We ran HSE06 on a neutral As-on-S antisite in La8AsTe4S3 (R-3m) (32-atom cell) and found that its average DOS within approximately ±0.4 eV of the Fermi level is 0.351 states/eV per atom.
We ran HSE06 on the (100) LaGa₃ surface (C2/m) (thickness t = 10.9 Å) and found that its calculated bandgap is 0.00 eV.
We ran rev-vdW-DF2 on LuClBr₂ (C2/m) and found that its bulk modulus B_0 is 12 GPa.
We ran LDA on InGa₃Al₄As₈ (Pm) and found that its calculated maximum gap around the Fermi energy is 0.612 eV and its calculated occupied-unoccupied gap is 0.612 eV.
We ran BEEF-vdW on Co substituting for Si in VSi2 (P3212) (1 in 18) and found that its average DOS within approximately ±0.4 eV of the Fermi level is 0.582 states/eV per atom.
When the (010) TiNb₂Mo₃ surface (Amm2) (thickness t = 11.4 Å) is calculated with HSE06, the average DOS within approximately ±0.2 eV of the Fermi level is 0.860 states/eV per atom.
We ran SG4 on Sc₃SiTe₂ (C2/m) (remark: doubtful: it includes the strain energy of another functional's geometry) and found that its E_form is -1.08 eV atom⁻¹.
We ran r²SCAN on Zr₅Ir₃ (P6₃/mcm) and found that its a-axis length is 8.041 angstrom and its unit-cell edge length c is 5.515 angstrom.
When Al₂PAs (I4̄2d) is calculated with HSE06, the second-order elastic constant C44 is 61.89 GPa, the polycrystalline Poisson's ratio ν (Hill average) is 0.259, the calculated Vickers hardness (empirical relation) is 7.253 GPa, the longitudinal sound speed in the polycrystalline material is 6.939 km/s, the polycrystalline transverse sound velocity is 3.955 km/s and the θ_D from elastic constants is 469.8 K.
When Ba₂Cu₃AuP₈ (C2) is calculated with r²SCAN, the average bond length from Au to its 2 closest atoms is 2.360 angstrom and the average bond length from Cu to its 2 closest atoms is 2.226 angstrom.
When Mg₂RhAl₃ (R3̄m) is calculated with LDA (VWN), the average DOS within approximately ±0.4 eV of the Fermi level is 0.346 states/eV per atom.
When Rh₅Sn (C2/m) is calculated with PET-OMat-S (machine-learned potential), the atomic volume is 15.0 A^3/atom.